| Compound | Space group | Case | Method | Remark | Lattice thermal conductivity at 300 K with defect scattering from force-constant changes only [W/(m K)] |
|---|---|---|---|---|---|
| 3C-SiC | F-43m | Be dopant on a C site, 1×10²⁰ cm⁻³ defects in the +4 charge state, Be displaced on relaxation into an interstitial–vacancy-like pair, without phonon–carrier scattering | r2SCAN + T-matrix and Boltzmann transport | this method missed its lab check on dopants that give free carriers; the defect's scattering is probably a little low; may not be converged in the phonon mesh | 229 |